Simulation summary

Formula  Space group  System  Theory  Remark  ¹¹⁹Sn isotropic hyperfine parameter [MHz]  Axial component b of the tin-119 hyperfine tensor (A∥ = A_iso + 2b) [MHz]
rutile SnO2  P42/mnm  Cd on Sn's site, charge +1, spin 3/2, about C1 symmetry, nucleus: Sn with 6 O at 2.06 to 2.07 Å, 3.92 Å from the atom with the most spin, mean of 2 alike  HSE06 hybrid DFT  the isotropic part lacks core polarization  46.8  -0.88